DFT results

Formula & Space group & System & Theory & Remark & Result \\
\hline
Ti5CuSb3 & P63/mcm & Mo substituting for Ti (8-fold site), 1 in 20 & GAM & - & electronic density of states near the Fermi level (within about 0.4 eV) 0.781 states/eV per atom \\
InGa$_2$Al$_3$P$_6$ & P3m1 & - & r2SCAN & - & calculated maximum bandgap in the neighbourhood of the Fermi energy 1.548 eV; calculated ε(lowest unoccupied) − ε(highest occupied) 1.548 eV \\
NbWMo$_2$Si$_8$ & I4/mmm & - & SCAN & - & electronic density of states near the Fermi level (within about 0.4 eV) 0.221 states/eV per atom \\
Zr2SSeTe2 & Pm & - & N12 & doubtful: it includes the strain energy of another functional's geometry & E$_{form}$ -1.10 eV/atom \\
(010) HfCoSi surface & Pnma & 3.8 Å thick film & PBEsol & - & electronic density of states near the Fermi level (within about 0.2 eV) 1.014 states/eV per atom \\
In$_3$AlN$_3$P & Cm & - & LDA & - & calculated VBM–CBM gap 0.27 eV \\
Sc$_3$InO$_2$ & Pmmn & - & PBEsol & - & electronic density of states near the Fermi level (within about 0.4 eV) 0.394 states/eV per atom \\
(110) SrCa$_2$Ga surface & P4/mmm & 10.6 Å thick film & HSE06 & - & calculated VBM–CBM gap 0.00 eV \\